First-principles data

aqueous species V(H₂O)₆³⁺, octahedrally coordinated, triplet spin state; ωB97M-V/SMD//B3LYP-D4 with no outer waters; lowest Wiberg bond order from V to water 0.39; highest Wiberg bond order from V to water 0.40